Computed values

Task: estimate the r2SCAN meta-GGA result for PtTi<sub>4</sub>N<sub>3</sub> (space group P6<sub>3</sub>/mmc).
Answer: G-modulus 132.2 GPa and Young's modulus 339 GPa

Task: estimate the r²SCAN+U result for Sr<sub>7</sub>Cu<sub>4</sub>Tc<sub>6</sub>O<sub>21</sub> (space group P2/c).
Answer: G-modulus 59 GPa and Young's modulus 156 GPa

Q: What does r2SCAN meta-GGA give for BaBeO<sub>2</sub> (space group Cmce)?
A: The G-modulus is 38 GPa and the Young's modulus is 101 GPa.

Q: What does r²SCAN+U give for CuAl<sub>2</sub>O<sub>4</sub> (space group I4<sub>1</sub>/amd)?
A: The G-modulus is 94 GPa and the Young's modulus is 245 GPa.

Q: What does r2SCAN meta-GGA give for Ca<sub>5</sub>(BO<sub>3</sub>)<sub>3</sub>F (space group Cm)?
A: The G-modulus is 37 GPa and the Young's modulus is 97 GPa.

Q: What does r²SCAN+U give for Zn<sub>2</sub>CrO<sub>4</sub> (space group Fd-3m)?
A: The G-modulus is 67 GPa and the Young's modulus is 180 GPa.

Q: What does r2SCAN meta-GGA give for LiBe2BO4 (space group Pmn21)?
A: The G-modulus is 141 GPa and the Young's modulus is 342 GPa.

Task: estimate the r2SCAN meta-GGA result for Ni2Pd3Ag (space group P4/mmm).
Answer: G-modulus 58 GPa and Young's modulus 155 GPa

Task: estimate the r2SCAN meta-GGA result for KAuO<sub>2</sub> (space group Pmmm).
Answer: G-modulus 25 GPa and Young's modulus 66 GPa

Q: What does r2SCAN meta-GGA give for Y<sub>3</sub>Si<sub>6</sub>N<sub>11</sub> (space group P4bm)?
A: The G-modulus is 102 GPa and the Young's modulus is 251 GPa.

Q: What does r2SCAN meta-GGA give for Co<sub>6</sub>NiPt (space group Fm-3m)?
A: The G-modulus is 90 GPa and the Young's modulus is 235 GPa.

Task: estimate the r2SCAN meta-GGA result for AlB<sub>3</sub>C<sub>3</sub> (space group C2/m).
Answer: G-modulus 90 GPa and Young's modulus 233 GPa

Q: What does r2SCAN meta-GGA give for Li<sub>2</sub>O (space group P-62m)?
A: The G-modulus is 60 GPa and the Young's modulus is 147 GPa.
In the lab, Li2O (Fm-3m) shows a Young's modulus of 140 GPa (ceramic).

Q: What does r2SCAN meta-GGA give for distorted-rutile NbO<sub>2</sub> (space group I4<sub>1</sub>/a)?
A: The G-modulus is 91 GPa and the Young's modulus is 242 GPa.
Experiment gives it a shear modulus of 97.19 GPa (tetragonal, 296 K, Hill average from single-crystal constants, ultrasonic pulse).

Q: What does r2SCAN meta-GGA give for Mn<sub>3</sub>Te<sub>4</sub> (space group Fd-3m)?
A: The G-modulus is 11 GPa and the Young's modulus is 32 GPa.

Task: estimate the GGA-PBEsol result for LaFe<sub>5</sub>P<sub>3</sub> (space group Cmcm).
Answer: G-modulus 87 GPa and Young's modulus 226 GPa

Q: What does r²SCAN+U give for InZrRuO<sub>6</sub> (space group P312)?
A: The G-modulus is 91 GPa and the Young's modulus is 237 GPa.

Q: What does r2SCAN meta-GGA give for TiAu<sub>2</sub> (space group I4/mmm) (nonmagnetic calculation)?
A: The G-modulus is 39.6 GPa and the Young's modulus is 110 GPa.

Q: What does r2SCAN meta-GGA give for SiB3N4 (space group R-3m)?
A: The G-modulus is 79 GPa and the Young's modulus is 193 GPa.

Q: What does r2SCAN meta-GGA give for Ta<sub>12</sub>O<sub>11</sub> (space group P4/mmm)?
A: The G-modulus is 156 GPa and the Young's modulus is 390 GPa.

Q: What does r2SCAN meta-GGA give for Li<sub>4</sub>Fe<sub>4</sub>CoAs<sub>5</sub> (space group P4/n)?
A: The G-modulus is 28 GPa and the Young's modulus is 70 GPa.

Task: estimate the r2SCAN meta-GGA result for MnFe (space group P4/mmm).
Answer: G-modulus 67 GPa and Young's modulus 170 GPa

Task: estimate the r2SCAN meta-GGA result for Ta2Ru3 (space group I4/mmm).
Answer: G-modulus 92 GPa and Young's modulus 245 GPa

Q: What does r²SCAN+U give for CuGeO<sub>3</sub> (space group Cc)?
A: The G-modulus is 72 GPa and the Young's modulus is 194 GPa.